Calculated properties

With r2SCAN+rVV10 with HSE06 band edges, we obtain for a film of Ti2AlN(0001) on 4H SiC(0001)A, coincidence cell 2 (remark: this method failed a lab check: a barrier's change between two metals on one substrate) an n-SBH of 1.43 eV and a p-SBH of 1.71 eV. With r2SCAN+rVV10, we obtain for ScNiSb(110) covered by MgO(100) a work of separation (WoS) of 0.822 J/m2, a closest atomic contact across the interface of 2.25 Å and an interface dipole Δ of -1.85 eV. With r2SCAN+rVV10, we obtain for P-3m1 Er2O2Se(0001) on Fm-3m PbSe(111) a work of separation (WoS) of 0.292 J/m2, a closest atomic contact across the interface of 2.85 Å and an interface dipole Δ of -0.00913 eV. Calculations on the Ti5Ge3/BeTe(001) interface with r2SCAN with HSE06 band edges (remark: this method failed a lab check: a barrier's change between two contacts on one III–V crystal; this method failed a lab check: a barrier's change between two nitrides or other such compounds on Si or Ge) yield an n-SBH of 1.88 eV and a p-SBH of 0.526 eV. With r2SCAN+rVV10 with HSE06 band edges, we obtain for a film of body-centered cubic W(111) on BaF2(111) (remark: this method failed a lab check: a barrier's change between two metals on one substrate) an n-SBH of 1.99 eV and a p-SBH of 6.84 eV. With r2SCAN meta-GGA, we obtain for SrLiNaSiO4 [I-4] a ΔE_f of -2.79 eV/atom. With r2SCAN+rVV10, we obtain for Li2Se(111) covered by PtSb(10-10) a closest atomic contact across the interface of 2.75 Å and an interface dipole Δ of 0.865 eV. Calculations on PaLiN2 [P2/m] with r2SCAN meta-GGA yield an exothermicity of the reaction with Mg(s) of 0.00 eV per Mg atom and a relative mass increase Δm/m_0 for the first Mg uptake step of 1367.1 %. Calculations on Pnma SrHfO3(001) on P-4m2 Ga2AsP(100) [zincblende (110)] with r2SCAN+rVV10 yield a work of separation (WoS) of 1.29 J/m2, a closest atomic contact across the interface of 1.92 Å and an interface dipole Δ of -1.22 eV. Calculations on the interface of Hg0.6875Mg0.3125S0.3125Te0.6875 with Hg0.375Cd0.625Se0.625Te0.375, strained to CdTe (001) with HSE06+SOC yield a ΔE_c (Hg0.375Cd0.625Se0.625Te0.375 relative to Hg0.6875Mg0.3125S0.3125Te0.6875) of -0.162 eV, a ΔE_v (Hg0.6875Mg0.3125S0.3125Te0.6875 relative to Hg0.375Cd0.625Se0.625Te0.375) of 0.0828 eV, a calculated bandgap of Hg0.6875Mg0.3125S0.3125Te0.6875 of 0.472 eV and a calculated bandgap of Hg0.375Cd0.625Se0.625Te0.375 of 0.393 eV. Calculations on InScTeO6 [P321] with r2SCAN+rVV10 yield a magnetic moment per atom of 0.00 μ_B/atom. Calculations on the V/InP(001) interface with r2SCAN meta-GGA yield an interfacial energy per unit area (γ_int) of -0.539 J/m2. With r2SCAN+rVV10, we obtain for CaF2(110) covered by Dy2O3(110) a work of separation (WoS) of 2.02 J/m2, a closest atomic contact across the interface of 2.22 Å and an interface dipole Δ of 0.194 eV. Calculations on SnS(100) covered by GaSb(110) with r2SCAN+rVV10 yield a work of separation (WoS) of 0.321 J/m2, a closest atomic contact across the interface of 3.23 Å and an interface dipole Δ of 0.285 eV. With r2SCAN+rVV10, we obtain for MgAl2C2(0001) covered by Al4C3(0001) a work of separation (WoS) of 2.95 J/m2, a closest atomic contact across the interface of 2.11 Å and an interface dipole Δ of -0.263 eV. With r2SCAN+rVV10, we obtain for ZnSe(110) covered by Zr5Ge3(10-10) a closest atomic contact across the interface of 2.64 Å and an interface dipole Δ of -0.761 eV. Calculations on Nb2WB2 [P4/mbm] with r2SCAN meta-GGA yield a mean atomic volume of 12.3 Å^3/atom. Calculations on P4132 Ta3Al2C(100) on P42/mnm MgSb2O6(001) with r2SCAN+rVV10 (remark: this method failed a lab check: work of separation) yield a work of separation (WoS) of 4.51 J/m2. Calculations on P6/mmm BaAg5(0001) on Fm-3m NaBr(100) with r2SCAN+rVV10 with HSE06 band edges (remark: this method failed a lab check: a barrier's change between two metals on one substrate) yield an n-SBH of 1.70 eV and a p-SBH of 3.64 eV. Calculations on Ni4V5P4 [I4/m] with r2SCAN meta-GGA yield a calculated density of 6.74 g/cm3, an energy above the lowest-energy combination of other phases of -19 meV/atom, an E_coh per atom of 5.08 eV/atom and a density of states at the Fermi level of 0.58 per eV per atom. Calculations on cubic CuI(110) covered by NaCl(100), coincidence cell 2 with r2SCAN+rVV10 yield a work of separation (WoS) of 0.134 J/m2, a closest atomic contact across the interface of 2.35 Å and an interface dipole Δ of -0.485 eV. Calculations on the amorphous Al0.9In0.1O1.5/4H-SiC interface with r2SCAN with hybrid band edges (remark: a learned potential made the glass; this method failed a lab check: barrier for electrons) yield a ΔE_c (Al0.9In0.1O1.5 relative to 4H-SiC) of -0.181 eV. With r2SCAN+rVV10 with HSE06 band edges, we obtain for LiF(100) with a cubic SrZrO3(100) overlayer a ΔE_v (SrZrO3 relative to LiF) of 3.74 eV and a ΔE_c (SrZrO3 relative to LiF) of -3.26 eV. With r2SCAN+rVV10 with HSE06 band edges, we obtain for Ge(110) with a MgAl2O4(110) overlayer a ΔE_v (MgAl2O4 relative to Ge) of -4.61 eV and a ΔE_c (MgAl2O4 relative to Ge) of 1.99 eV. Calculations on a film of YSi(111) on cubic ZnS(110) with r2SCAN+rVV10 with HSE06 band edges (remark: this method failed a lab check: a barrier's change between two metals on one substrate) yield an n-SBH of 1.20 eV and a p-SBH of 2.20 eV. Calculations on SrO(100) covered by GeS(001) with r2SCAN+rVV10 yield a work of separation (WoS) of 0.812 J/m2, a closest atomic contact across the interface of 1.87 Å and an interface dipole Δ of 2.02 eV. Calculations on rock-salt PaN with r2SCAN meta-GGA yield a calculated density of 13.46 g/cm3, an energy above the lowest-energy combination of other phases of -160 meV/atom, an E_coh per atom of 7.37 eV/atom and a density of states at the Fermi level of 0.55 per eV per atom. With r2SCAN with HSE06 band edges, we obtain for the Tl/GaP(001) interface (remark: this method failed a lab check: a barrier's change between two contacts on one III–V crystal; this method failed a lab check: a barrier's change between two nitrides or other such compounds on Si or Ge) an n-SBH of 1.57 eV and a p-SBH of 0.669 eV. With r2SCAN+rVV10, we obtain for Cmcm Y3Ge4(001) on Fm-3m SrO(100) a closest atomic contact across the interface of 2.21 Å and an interface dipole Δ of 1.98 eV. Calculations on La2O2Se(0001) covered by CdBr2(0001) [4H polytype] with r2SCAN+rVV10 yield a work of separation (WoS) of 0.331 J/m2, a closest atomic contact across the interface of 3.42 Å and an interface dipole Δ of -0.353 eV. With r2SCAN+rVV10, we obtain for Cu2GeSe3(010) covered by GaAs(110) a work of separation (WoS) of 1.43 J/m2, a closest atomic contact across the interface of 2.33 Å and an interface dipole Δ of -0.399 eV. With r2SCAN+rVV10 with HSE06 band edges, we obtain for Fm-3m NaCl(100) on P-3m1 Nd2O2Se(01-11) (remark: 4f levels left out) a ΔE_v (NaCl relative to Nd2O2Se) of -2.86 eV and a ΔE_c (NaCl relative to Nd2O2Se) of 0.844 eV.